{"formula": "MoO(OH)(ads) → MoO2(ads) + H(ads) on tetragonal MoSi2(110) (Mo/Si termination)", "xc": "RPBE//rev-vdW-DF2", "remark": "this method puts whole depositions too far uphill", "reaction energy relative to isolated adsorbed species, without coadsorbate interactions [eV]": -0.04}
{"formula": "gas-phase dissociation Hhfac⁻ → CF3C(OH)CHCO⁻ (rearranged) + CF3", "case": "parent molecule: hexafluoroacetylacetone (enol)", "xc": "ωB97M-V//ωB97X-D3(BJ)", "remark": "not checked against measurements", "dissociation energy (T = 0 K) [eV]": 1.92}
{"formula": "gaseous ZnCl(OiPr)", "case": "name: chloro(isopropoxo)zinc", "xc": "ωB97X-D3(BJ)", "zero point energy (ZPE) [eV]": 2.708}
{"formula": "tungstenite (WS2)", "sg": "P63/mmc, #194", "case": "gallium atom occupying a tungsten lattice site", "xc": "r2SCAN+rVV10", "remark": "this charge state isn't settled", "gallium Bader net charge at a total defect charge of -1 [e]": 1.33}
{"formula": "amorphous Ga-Zn mixed oxide with a molar Ga-to-Zn ratio of 1:2", "case": "O atom (bonded to 2 Ga and 2 Zn; 2.90 Å from the defect) at an O vacancy holding one H (charge +1; as H on metal; the missing O was bonded to 2 Ga and 1 Zn; nearest metals Ga at 1.8 Å, Zn at 1.9 Å, Zn at 2.5 Å, Ga at 3.2 Å and Zn at 3.6 Å)", "xc": "LAK on r2SCAN geometries", "remark": "such values missed their lab check; a learned potential made the glass; includes a lasting rearrangement of the glass", "¹⁷O QCC (C_Q) [MHz]": -2.75}
{"formula": "unsaturated As bond with As, Ga and In back-bonds, one each, near the interface of Al2O3 on As-terminated In0.5Ga0.5As(001)", "case": "1.4 Å into the In0.5Ga0.5As from interface 2, the lower As-terminated (001) face of In0.5Ga0.5As against Al2O3, total charge 0, reaction: among the atoms of As• + HF, a step that breaks As-H and forms As-H", "xc": "r²SCAN", "remark": "one path at one site in one model; not checked against measurements", "relative energy of the initial state (zero: separated neutral dangling bond and HF gas molecule) [eV]": -1.50, "reaction energy for infinitely separated reactants and products [eV]": 1.91}
{"formula": "Sb-substituted wurtzite AlN (25% cation-site substitution)", "case": "σ = 0, monodomain, single SQS configuration, Al36Sb12N48", "xc": "r2SCAN+rVV10", "remark": "not checked against measurements", "stiffness matrix element C11 [GPa]": 256, "stiffness matrix element C12 [GPa]": 111, "stiffness matrix element C13 [GPa]": 103, "stiffness matrix element C33 [GPa]": 302, "stiffness matrix element C44 [GPa]": 85}
{"formula": "one cobalt atom on an unsupported 1H-MoTe2 monolayer with a pair of tellurium vacancies stacked directly above one another in the two faces", "xc": "HSE06+rVV10 on r2SCAN+rVV10 geometries", "remark": "not checked against measurements; assumes that the spin changes freely; leaving the opening costs more", "trans-sheet penetration energy barrier measured from the as-landed position [eV]": 0.89}
{"formula": "amorphous Al2O3 with 7.2 OH per nm²", "case": "reaction [C4H7O2]* + Mo(CO)6 → [C4H7O2]Mo(CO)5* + CO at a full inhibitor layer of butanoic acid (bound by nPrCOOH + OH* → C4H7O2* + H2O; 4.5 per nm²), less one molecule per cell,, 1.11 nm² cell", "xc": "HSE06-D3(BJ)//r2SCAN+rVV10", "remark": "not checked against measurements; one patch of a glass that a learned potential made; the reference layer relaxed to a lower form; the slab has a lower form", "energy change of reaction from isolated reactants to adsorbed products [eV]": 0.48, "net reaction energy with reactants and products at infinite separation [eV]": 0.50}
{"formula": "melt-quenched amorphous InGaZnO4 (quench rate 270 K/ps)", "case": "O vacancy (charge +1; the missing O was bonded to 2 In and 1 Ga; nearest metals In at 1.1 Å, In at 2.4 Å, Ga at 2.9 Å, Ga at 3.3 Å and Zn at 3.7 Å)", "xc": "LAK on r2SCAN geometries", "remark": "not checked against measurements; a learned potential made the glass; the structure isn't a minimum in HSE06; this form is never the stable one in HSE06", "RMS field spread σB of the whole In, Ga and H EPR hyperfine pattern about its center of gravity [mT]": 328.7, "square root of the second central moment of the full EPR spectrum due to In, Ga and H hyperfine interactions without the nucleus contributing most [mT]": 110.3, "spin participation ratio (as a fraction of a cell of about 170 atoms)": 0.049}
{"formula": "pristine TiN(100)", "case": "reaction Ru(dmbd)(CO)3 → Ru(CO)3* + dmbd* (Ru(dmbd)(CO)3 = tricarbonyl(2,3-dimethylbutadiene)ruthenium) at a full inhibitor layer of aniline (bound by aniline → C6H6N* + ½ H2; 4.5 per nm²), surface cell area 1.78 nm², p = 10 Pa", "xc": "transition-state theory on optB88-vdW//r2SCAN+rVV10", "remark": "not checked against measurements; from a constrained structure, not a true saddle; its electronic state is in doubt; the inhibitors move aside, over an unknown barrier; with estimated vibrations", "common logarithm of the forward reaction rate coefficient (per second, from the adsorbed state) at 250 °C": -46.1}
{"formula": "a rearranged form of bare β-Ga2O3(010), after adsorbing 5.1 HBr per nm²", "case": "1.37 nm² cell", "xc": "r2SCAN+rVV10", "remark": "a rebuilt layer, which a real surface needn't reach", "total number of ruptured back bonds in the cell": 14}
{"formula": "Ga–O bond rupture upon HF2⁻ attack on the Ga-silicate model compound Ga(OH)2(H2O)-OSi(OH)3 in aqueous media", "case": "3 additional explicit waters, etchant concentration 1 mol/L, via initial coordination of the entering group to the metal", "xc": "LC-ωPBE-D3(BJ)/SMD//B3LYP-D4", "remark": "this method missed its lab check; includes the metal's uptake of water; the metal may hold too few waters; forms with a further bridge, which can be much lower, were left out", "Gibbs energy change ΔG for forming the prereaction complex from the separated reactants at 25 °C [kJ mol⁻¹]": -12.9, "free energy of TS1 (Ga–F formation with H transfer) relative to the isolated reactants at 25 °C [kJ mol⁻¹]": 11.6, "ΔG for forming the first intermediate, with the bond unbroken and a new non-water ligand on the metal, from the separate reactants at 25 °C [kJ mol⁻¹]": -31.0, "ΔG of TS2 vs. separated reactants (Ga–F formation, 25 °C) [kJ mol⁻¹]": 3.5, "free energy of intermediate 2, with the bond unbroken and a new non-aqua ligand on the metal centre, relative to the isolated reactants at 25 °C [kJ mol⁻¹]": -35.0, "free energy of the third activated complex (H transfer) relative to the sum of the individual reactant free energies at 25 °C [kJ mol⁻¹]": -1.7}
{"formula": "Zn atom inserted into amorphous SiO2", "case": "total charge +2, EF halfway between the band edges, sample mean over cells with the metal at each cell's lowest-energy site", "xc": "DD-PBE0 on r2SCAN geometries", "remark": "not checked against measurements; a learned potential made the glass", "dissolution energy with respect to a free Zn atom [eV]": 0.15}
{"formula": "hydroxyl-terminated hexagonal La2O3(0001) with a surface OH density of 10.0 nm⁻²", "case": "reaction O-H* + O-Hf(NEtMe)3* → (O)2Hf(NEtMe)2* + HNEtMe (later ligand exchange; following O-H* + Hf(NEtMe)4 → O-Hf(NEtMe)3* + HNEtMe; the grafted Hf is bonded to one O and one OH of the surface), in-plane supercell area 1.20 nm²", "xc": "transition-state theory on rev-vdW-DF2//r2SCAN+rVV10", "remark": "r2SCAN+rVV10 missed its lab check on barriers", "base-10 logarithm of the barrier-crossing rate constant in s⁻¹ at 100 °C": 10.1, "base-10 logarithm of the barrier-crossing rate constant in s⁻¹ at 200 °C": 10.7, "base-10 logarithm of the barrier-crossing rate constant in s⁻¹ at 300 °C": 11.1, "base-10 logarithm of the barrier-crossing rate constant in s⁻¹ at 400 °C": 11.3}
{"formula": "β-Si3N4", "case": "carbon–hydrogen complex (C_N–H_i), charge 0, Cs symmetry, local vibrational mode: the 2nd highest of 2, a bend or wag of H across its bond to C", "xc": "RPBE at r2SCAN's lattice", "remark": "may lie within the host's longitudinal optical band", "harmonic frequency ω [cm-1]": 1144}